First-principles data

With r2SCAN meta-GGA, we obtain for trigonal Ta₄MgN₃ in #147 a W_ad on GaN(101̄0) (r2SCAN) of 2.02 J/m2 and a r2SCAN adhesion-to-cohesion ratio on the (101̄0) surface of GaN of 0.47.